Computed values

the bands' velocities (r²SCAN, with PBEsol's spin-orbit correction) predicts that titanium diantimonide in I4/mcm, #140 has a plasma energy in r2SCAN, with any correction for spin-orbit coupling of 1.57 eV.
r2SCAN predicts that Mn6Ni16As7 in Fm-3m, #225 (remark: the magnetic order is undecided) has a largest atomic moment of 3.93 μB, a magnetisation of 0.84 T, a size of the spin polarisation at Fermi level of 39 % and a lead of parallel spins over the best other order of 3 meV per magnetic atom.